Computed values

Calculations on an O atom (bonded to 3 In and 1 Zn; 3.93 Å from the defect) at interstitial H (charge -1; as H on metal; nearest metals Zn at 1.6 Å, Ga at 1.8 Å, Ga at 2.7 Å, In at 3.1 Å and Ga at 3.3 Å) in amorphous-phase InGaZnO4 with LAK on r2SCAN geometries (remark: such values missed their lab check; a learned potential made the glass; usually not the lowest form at this charge) yield a NQCC C_Q for ¹⁷O of -2.83 MHz.